Holes in Bi12SiO20 (I23) was studied in r2SCAN + SOC, where its (S²σ/τ)_max at room temperature equals 11 ×10¹⁰ W/(m K² s), its (S²σ/τ)_max at T = 600 K equals 18 ×10¹⁰ W/(m K² s) and its (S²σ/τ)_max at T = 900 K equals 19 ×10¹⁰ W/(m K² s).